First-principles data

| crystal | symmetry | functional | result |
|---|---|---|---|
| In3As2Sb | Cm | PBE | shear modulus (Hill average) 22.22 GPa; Young's modulus (Hill average) 56.95 GPa; Poisson's ratio (Hill average) 0.281; Vickers hardness (empirical estimate) 3.355 GPa |
| W2TaSi6 | Fmmm | PET-OMat-S (machine-learned potential) | shear modulus (Hill average) 147.8 GPa; Young's modulus (Hill average) 356.1 GPa |
| ordered AlAs0.25P0.5Sb0.25 | Amm2 | PET-MAD-S 1.6 (machine-learned potential) | shear modulus (Hill average) 38.38 GPa; Young's modulus (Hill average) 96.68 GPa; highest zone-centre vibration of the computed cell 408.2 cm⁻¹; energy of mixing from Al4As3Sb and Al4P3Sb in the Amm2 structure -0.270 meV/atom; Poisson's ratio (Hill average) 0.260; Vickers hardness (empirical estimate) 5.795 GPa |
| ordered Hf0.5Ti0.25Zr0.25S2 | P2/m | MACE-MPA-0+D3(BJ) (machine-learned potential) | shear modulus (Hill average) 26.04 GPa; Young's modulus (Hill average) 65.43 GPa; highest zone-centre vibration of the computed cell 335.8 cm⁻¹; Poisson's ratio (Hill average) 0.256 |